First-principles data

crystal; system; method; remark; result
an antiparallel bilayer of CdI2-type ZnBr2 on SnS2 in AbC CbA stacking; sites lettered from the bottom, anions in capitals, strained to a common lattice; LDA; not checked against measurements; "energy relative to AbC AcB stacking 55.37 meV per unit cell; interlayer spacing between the facing atomic planes 3.713 Å; electrostatic potential step (vacuum above minus below) 26.5 mV"
bilayer of HfSSe (S-Hf-Se from the bottom) in AbC CbA stacking; sites lettered from the bottom, anions in capitals; HSE06-D3(BJ) on r2SCAN+rVV10 geometries; "not checked against measurements; sensitive to the layer spacing, which this method didn't relax"; energy relative to AbC AcB stacking 102.72 meV per unit cell
an antiparallel bilayer of MgCl2 on ZrS2 in AbC CbA stacking; sites lettered from the bottom, anions in capitals, strained to a common lattice; HSE06-D3(BJ) on r2SCAN+rVV10 geometries; "not checked against measurements; sensitive to the layer spacing, which this method didn't relax"; energy relative to AbC AcB stacking 77.55 meV per unit cell